LDA predicts that GeSb2Se4 (R3m) (remark: doubtful: the gap is so narrow that the bands may be inverted) has a me* of 0.14 m_0.
revPBE+D3(BJ) gives Ca12Bi2PSb3O3 (Fmm2) a me* of 0.21 m_0.